First-principles data

Formula	Symmetry	Theory	Result
AgIn2AsS2	I-4m2	PBEsol	elastic modulus C44 23.50 GPa; Poisson's ratio νH in the Hill approximation 0.359; vL (polycrystal) 4.031 km/s; isotropic aggregate VS 1.892 km/s; Debye temperature (elastic) 216.0 K
In3Ga2Al2As7	R3m	PBEsol	elastic modulus C44 29.35 GPa; Poisson's ratio νH in the Hill approximation 0.275; HV (empirical estimate) 5.037 GPa; vL (polycrystal) 4.615 km/s; isotropic aggregate VS 2.573 km/s; Debye temperature (elastic) 291.7 K
Ag2TlBiCl6	R3	PBEsol	elastic modulus C44 4.53 GPa; Poisson's ratio νH in the Hill approximation 0.431; vL (polycrystal) 2.615 km/s; isotropic aggregate VS 0.912 km/s; Debye temperature (elastic) 102.7 K
SrZnO2	P3121	rigid-ion Morse (force field)	elastic modulus C44 26.30 GPa; maximum phonon frequency at Γ (simulation cell) 718.2 cm⁻¹; Poisson's ratio νH in the Hill approximation 0.364; vL (polycrystal) 4.933 km/s; isotropic aggregate VS 2.278 km/s; Debye temperature (elastic) 306.6 K
TiTaNbAl5	P4/mmm	PET-OMat-S (machine-learned potential)	elastic modulus C44 82.84 GPa; Poisson's ratio νH in the Hill approximation 0.285
Co4Ga3Ge	P4/mmm	PET-OMat-S (machine-learned potential)	elastic modulus C44 70.35 GPa; Poisson's ratio νH in the Hill approximation 0.371; vL (polycrystal) 5.003 km/s; isotropic aggregate VS 2.263 km/s; Debye temperature (elastic) 330.9 K
Ca2MgF6	I4/mmm	WC	elastic modulus C44 -585.6 GPa
ordered Ta0.25Nb0.75	P4/nmm	SevenNet-0 (machine-learned potential)	elastic modulus C44 1.83 GPa; Poisson's ratio νH in the Hill approximation 0.479